Computed values

Compound & Case & Theory & Remark & ⁶⁷Zn NQCC (C_Q) [MHz] & EFG asymmetry parameter η \\
\hline
low-density non-crystalline InGaZnO₄ (mass density 4.75 g/cm³) & Zn atom (bonded to 4 O; 2.89 Å from the defect) at interstitial H (charge -1; as a hydroxyl; nearest metals Ga at 2.5 Å, Zn at 2.5 Å, Ga at 2.9 Å, Zn at 2.9 Å and Zn at 3.2 Å) & r2SCAN & such values missed their lab check; a learned potential made the glass; metals trap two of the electrons, and in HSE06 such forms are almost never as stable as charge +1; includes a lasting rearrangement of the glass & 20.9 & 0.13 \\